First-principles data

When rhombohedral Al$_{8}$PAs$_{7}$ in R3, rhombohedral is calculated with DFT-r2SCAN, the calculated largest gap near E$_{F}$ is 0.853 eV and the calculated highest occupied to lowest unoccupied eigenvalue gap is 0.853 eV.
When Si substituting for As (next to 1 Al and 3 In) in trigonal InAlAsSb in P3m1, trigonal (1/8 substitution) is calculated with DFT-HSE06, the calculated largest gap near E$_{F}$ is 0.409 eV and the calculated highest occupied to lowest unoccupied eigenvalue gap is 0.000 eV.